formula & space group & functional & full-core-hole (FCH) S 1s photoabsorption cross section at the lowest-energy peak [Mb] & energy of the first absorption maximum at the sulfur K edge in the full-core-hole (FCH) approximation [eV] & position of the first maximum in the first derivative of the full-core-hole S K-edge XAS spectrum [eV] & photon energy of the most intense S 1s NEXAFS resonance with a full core hole [eV] \\
\hline
Sb$_2$TeS$_5$ & Cmcm & r2SCAN, with a whole hole & 0.157 & 2471.3 & 2469.8 & 2471.3 \\